Computed values

According to r²SCAN+rVV10, an orthorhombic (Pca2_1) ZrO2(001) ferroelectric capacitor with W(110) electrodes at zero bias (8 cation planes thick, bcc W strained to fit the film, abrupt single-domain model, polarization counted from cubic fluorite, with 1/2 N added for each outermost cation at its top interface, polarized away from the top interface) (remark: the same calculation in HSE06 missed its lab check) has an electron barrier (interface that the polarization points away from) of 1.49 eV, an electron barrier (interface that the polarization points toward) of 1.89 eV, a hole barrier (interface that the polarization points away from) of 2.93 eV and a hole barrier (interface that the polarization points toward) of 2.53 eV.